- TeS2 (P41212): HSE06 volume per atom 27.7 A^3/atom
- AgCo2 (I4/mmm): PBEsol density of states within about 0.2 eV of the Fermi energy 0.802 states/eV per atom, average band velocity magnitude at E_F 3.683 10⁵ m/s, spin polarization near the Fermi level -62.22 %, Hill-averaged shear modulus G_H 71.38 GPa, modulus of elasticity (Hill average) 187.7 GPa, elastic tensor component C11 274.0 GPa
- Cu6Ir (R-3m): PBEsol density of states within about 0.2 eV of the Fermi energy 0.466 states/eV per atom
- Pb4Ga4GeS12 (P-421c), +1.2% biaxial strain in the (001) plane: HSE06 computed lowest direct bandgap 3.367 eV, strain-induced change in total energy 1.257 meV atom⁻¹, mean biaxial stress (tension positive) 0.671 GPa [measured: unstrained Pb4Ga4GeS12 (tetragonal, P-421c): band gap 2.35 eV (approximate)]
- Ga2AsBi (I-42d): r2SCAN density 6.518 g/cc, avg. NN distance r_NN 2.542 Å, lattice parameter along the a axis 6.015 Å, cell length c 11.92 Å, average nearest-neighbor distance at the 4-coordinate Ga site 2.603 Å
- Sr2Ag3GaSn4 (P-4m2): r2SCAN ΔH_f -0.38 eV atom⁻¹
- Ga2TaNbO8 (Cmmm), at 6 GPa: PBEsol Hill-averaged shear modulus G_H 97.33 GPa, modulus of elasticity (Hill average) 257.0 GPa, VRH Poisson's ratio 0.320, longitudinal acoustic velocity (polycrystalline average) 7.219 km/s, aggregate shear-wave velocity V_S 3.713 km/s
- NbCs2Br4I2 (I4/mmm): WC (remark: doubtful: a missing or small moment may come from starting with too little spin, or none) density of states within about 0.2 eV of the Fermi energy 1.175 states/eV per atom
- MgHg3Se3Te (Amm2): PET-OMat-S (machine-learned potential) K_0 39 GPa
- GaCo2YCa (Imm2): MACE-MPA-0 (machine-learned potential) (remark: without LO-TO splitting) top zone-centre optical mode 200 cm-1
- Hf6C2B (P-31c): MS0 (remark: doubtful: it includes the strain energy of another functional's geometry) ΔH_f -0.51 eV atom⁻¹
- Pt4CaO8 (R-3m): PET-OMat-S (machine-learned potential) elastic tensor component C11 -11.47 GPa, elastic tensor component C12 287.2 GPa, elastic tensor component C13 48.86 GPa, elastic tensor component C33 66.38 GPa, elastic tensor component C44 -71.39 GPa
- Ta2Al3 (Cmcm), at 15 GPa: PET-OMat-S (machine-learned potential) volume per atom 15.1 A^3/atom
- C4H8N3O4As (P1): PBEsol+D3(BJ) (remark: doubtful) effective mass of electrons 5.21 m₀
- PdMo (Pm-3m): HSE06 computed bandgap energy 0.00 eV
- NbPd (P2/m): MACE-MPA-0 (machine-learned potential) volume per atom 16.3 A^3/atom
- CuCo3CaB (P6/mmm): SevenNet-0 (machine-learned potential) (remark: without LO-TO splitting) top zone-centre optical mode 641 cm-1
- Al7InAs7P (Cm), at a pressure of 4 GPa: PBEsol computed lowest direct bandgap 1.270 eV
- SnCuAg2Te4 (Ama2): r2SCAN computed bandgap energy 0.00 eV
- Ge2SeTe, nanosheet, uniaxial strain ε_xx = +1.5%, x ∥ shortest lattice vector: evGW0@r²SCAN computed lowest direct bandgap 1.171 eV
- HfAl2SrO6 (R32): optB88-vdW effective mass of electrons 0.70 m₀
- Pd2Mo (Immm): PBEsol density of states within about 0.2 eV of the Fermi energy 0.672 states/eV per atom, average band velocity magnitude at E_F 4.629 10⁵ m/s
- Al2InN2Sb (Cm): HSE06 volume per atom 18.2 A^3/atom
- HfBaAsPO8 (Cm): B3LYP computed lowest direct bandgap 6.764 eV
- PbRuBa2S6 (P4/mmm): HSE06 density of states within about 0.2 eV of the Fermi energy 0.173 states/eV per atom, spin polarization near the Fermi level -49.02 %, highest spin magnetic moment among all atomic sites 2.173 Bohr magnetons
- CoPd6 (C2/m): PBEsol lowest optical phonon frequency at Γ (imaginary shown as negative) 106.8 cm-1
- Ni8Nb3Ta (P3m1), biaxially strained by +1% in the (10-10) plane: r2SCAN density of states within about 0.4 eV of the Fermi energy 1.292 states/eV per atom, strain-induced change in total energy 2.840 meV atom⁻¹, mean biaxial stress (tension positive) 3.742 GPa
- InPd2Sr (Pmma): WC density of states within about 0.2 eV of the Fermi energy 0.408 states/eV per atom
- C38H22 (P21/c), at 2 GPa: rVV10 (remark: without LO-TO splitting) top zone-centre optical mode 3167 cm-1
- Rb3K3Cd6AsP5 (P31m): PET-OMat-S (machine-learned potential) ΔH_f -0.35 eV atom⁻¹
- V2MoBaO8 (P-3m1): CHGNet 0.3.0 (machine-learned potential) Hill-averaged shear modulus G_H 10.13 GPa, modulus of elasticity (Hill average) 28.24 GPa, elastic tensor component C11 69.86 GPa, elastic tensor component C12 51.04 GPa, elastic tensor component C13 28.77 GPa, elastic tensor component C33 54.52 GPa
- Co4Zr3Ti (Pmmm): r2SCAN volume per atom 15.1 A^3/atom